DFT results

Q³ α-cristobalite SiO₂(101) surface (4.9 SiOH nm⁻²), band of the antisymmetric C-H stretch of CH2 bonded to C and O (the higher in wavenumber of 2 such; one mode per cell) at the reacting site after the step O-HfCl3* + glycol → O-HfCl2(OCH2CH2OH)* + HCl (earlier: HfCl4 binds at O-H and loses Cl as HCl), 1.6 nm² cell | rev-vdW-DF2 (remark: not checked against measurements; the product may have lower forms) | surface-normal component of the infrared intensity per cell: 0.1 km/mol